{"formula": "gaseous InH2(OEt)", "case": "name: ethoxodihydridoindium", "xc": "B2GP-PLYP-D3(BJ)//ωB97X-D3(BJ)", "remark": "not checked against measurements", "vertical ionization energy [eV]": 9.54, "adiabatic ionization energy [eV]": 8.71, "vertical first electron affinity [eV]": 0.08, "adiabatic electron affinity E_ea [eV]": 0.65, "vertical detachment energy (VDE) of the anion [eV]": 1.50}
{"formula": "the reaction Rh(C2H4)(Cp)* → Rh(C2H4)* + (Cp)* on Si-terminated MnP-type RhSi(011) (axes b < a < c)", "xc": "optB88-vdW//rev-vdW-DF2", "remark": "the same calculation in rev-vdW-DF2 missed its lab check; the barrier may be far too high, as the path may not begin at the reactant's lowest pose; DFT didn't follow the whole path", "activation barrier relative to the adsorbed reactant [eV]": 0.47}
{"formula": "bulk SiGe (F-43m) in which 0.926% of the germanium sites are occupied by antimony (impurity density 2.2×10²⁰ cm⁻³)", "case": "ordered alloy, neutral dopants in a periodic supercell, undoped r2SCAN lattice parameters, without SOC", "xc": "TASK on r2SCAN geometries", "remark": "the same calculation in HSE06 missed its lab check", "Fermi energy measured from the top of the valence band [eV]": 1.193, "electron optical effective mass [m₀]": 0.317, "bare plasma frequency ω_p [eV]": 0.971}
{"formula": "H/Si(001)-(2×1) (fully covered apart from the reacting sites)", "case": "band of the symmetric Ge-H stretch of GeH3 bonded to Ge (2 modes per cell) at the reacting site after the step Ge2H6(g) → GeH3* + GeH3* (at the two atoms of one dimer (bare Ge and bare Ge)), 2.4 nm² surface cell", "xc": "r2SCAN+rVV10", "remark": "the product may have lower forms", "average interatomic distance in the bonds that stretch [Å]": 1.529, "Cartesian spring constant between the bonded atoms along the internuclear axis [eV/Å²]": 15.7}
{"formula": "gas-phase reaction Rh(hfac)(chd) + H2 → RhH(chd) + Hhfac", "case": "chd: 1,3-cyclohexadiene, hfac: hexafluoroacetylacetonato", "xc": "transition-state theory on CCSD(T)//PBE0-D3(BJ)", "remark": "not checked against measurements; the saddle lies below the separated products; oxidative addition wasn't searched", "log10 of the reaction frequency per molecule (s⁻¹) in 100 Pa of co-reactant at 200 °C": -12.0, "log10 of the reaction frequency per molecule (s⁻¹) in 100 Pa of co-reactant at 300 °C": -8.0, "log10 of the reaction frequency per molecule (s⁻¹) in 100 Pa of co-reactant at 400 °C": -5.2}
{"formula": "β-Si3N4(0001) slab terminated by 6.0 NH2 and 6.0 NH per square nanometer of surface", "case": "C atom (in a molecule with no bond to the surface; bonded to 2 O and C) of intact adsorbed acetic acid, coverage 0.67 × 10¹⁴ cm⁻²", "xc": "r2SCAN on r2SCAN+rVV10 geometries", "C Bader charge (ground state) [e]": 1.65}
{"formula": "bond-breaking step that turns adsorbed SiH4 into adsorbed SiH3 plus hydrogen adatom on Co/Si-terminated CoSi(100)", "xc": "harmonic transition-state theory on r2SCAN+rVV10//rev-vdW-DF2", "remark": "the same calculation in rev-vdW-DF2 missed its lab check on barriers; the saddle has no imaginary mode on a rigid slab; it probably has a faster way to split; the saddle is mainly another motion than the bond's breaking; the slab's lower magnetic state isn't used", "200 °C forward rate constant, log10(k/s⁻¹)": 11.1, "300 °C forward rate constant, log10(k/s⁻¹)": 11.4, "400 °C forward rate constant, log10(k/s⁻¹)": 11.6, "log10 of the reverse reaction rate per site in s⁻¹ at unit coverages and 300 °C": 7.8, "reactive sticking coefficient at 300 °C (log10)": 0.0}
{"formula": "wurtzite AlN with Ca on 8.33% of the cation sites and Ti on 8.33% of the cation sites", "case": "(0001) film at -2% biaxial strain, one quasi-random Al40Ca4Ti4N48 cell", "xc": "DFT (LDA)", "remark": "not checked against measurements", "static k value perpendicular to the c-axis at fixed strain": 9.16, "static dielectric constant along c at fixed strain": 11.43}